DFT results

amorphous-phase InGaZnO$_4$, Ga atom (bonded to 5 O; 3.68 Å from the defect) at interstitial H (charge -1; as H on metal; nearest metals In at 1.9 Å, In at 1.9 Å, Ga at 2.8 Å, Ga at 2.8 Å and Zn at 3.2 Å) | DFT-r2SCAN (remark: not checked against measurements; a learned potential made the glass; usually not the lowest form at this charge; includes a lasting rearrangement of the glass; without the cell's charged background, about 0.2 eV higher per unit of positive charge; with the core hole its sign may differ) | Ga 1s binding energy shift without final-state effects, relative to the Ga average in the defect-free film: 0.36 eV | initial-state ΔBE(Ga 1s) vs. the same atom without the defect: -0.11 eV